Computed values

Crystal	Symmetry	Case	Method	Remark	Result
RbIn₂ClBr₂	I4/mmm	on the lattice of KIn2ClBr2	PET-MAD-S 1.6 (machine-learned potential)	without LO-TO splitting	ω_max(Γ) 129 cm⁻¹
intermetallic Y₂Ru₃Cu	R-3m	-	PBEsol+DMFT	-	computed energy gap 0.00 eV
ZnO (zinc oxide)	P6₃mc	+1% biaxial strain in the (11-20) plane, other dimensions held	Tersoff (force field)	-	lowest zone-centre optic mode frequency (negative when imaginary) 31.92 cm⁻¹
MgSiO₃ (magnesium metasilicate)	C2/m	-	r2SCAN	-	directionally averaged hole effective mass (harmonic mean) 2.599 m_e
HfZrGe₂O₈	Cm	on the lattice of HfTiGe2O8	HSE03	-	computed Eg (direct) 5.759 eV
intermetallic Mg₃Ir₂PtIn₃	P-62m	-	HSE06	-	formation enthalpy -0.46 eV atom⁻¹
yttrium gallium iodide YGaI₄	C2/m	-	HSE06	-	computed Eg (direct) 1.872 eV
Zr2Si	I4/mcm	+0.8% biaxial strain in the (001) plane	r2SCAN	without LO-TO splitting	ω_max(Γ) 331 cm⁻¹